First-principles data

formula	symmetry	method	result
B1 Mn3	P6₃22	DFT-r2SCAN	magnetisation with spins free to turn 0.00 T; lead of the lowest order, collinear or not, over parallel spins 134 meV per magnetic atom
Mn5FeAl2	P-4m2	r2SCAN+rVV10	magnetisation with spins free to turn 0.43 T; lead of the lowest order, collinear or not, over parallel spins 150 meV per magnetic atom
Mn1 O1 S1 Sr1	P6₃mc	DFT-r2SCAN	magnetisation with spins free to turn 0.00 T; net moment per magnetic atom with spins free to turn 0.00 μB
Cd1 Mn3 O4	P4̄3m	r2SCAN+U	magnetisation with spins free to turn 0.00 T; net moment per magnetic atom with spins free to turn 0.00 μB
I4 Mn3 Te1	R3m	r2SCAN+U+rVV10	magnetisation with spins free to turn 0.00 T; net moment per magnetic atom with spins free to turn 0.00 μB
F2 Ga1 Mn1 Na3 O3	P3m1	r2SCAN+U	magnetisation with spins free to turn 0.00 T; net moment per magnetic atom with spins free to turn 0.00 μB
Mn7O6Br2	P-4m2	r2SCAN+U	magnetisation with spins free to turn 0.11 T; lead of the lowest order, collinear or not, over parallel spins 159 meV per magnetic atom
F2 Mn1 Na3 O3 Rh1	P3m1	r2SCAN+U	magnetisation with spins free to turn 0.00 T; net moment per magnetic atom with spins free to turn 0.00 μB